DFT results

Y2CF2 [P-3m1] by r2SCAN+D3(BJ) -> theoretical minimum direct band gap 1.589 eV
Ga2Al2AsSb3(010) surface [Cm, no. 8], 8.5 Å film by HSE06 -> theoretical minimum direct band gap 1.736 eV
Rb2NiSb2(100) surface [Cmcm, no. 63], 7.3 Å film by HSE06 -> theoretical minimum direct band gap 1.675 eV
Li2BrI [Cm, no. 8] by HISS -> theoretical minimum direct band gap 5.699 eV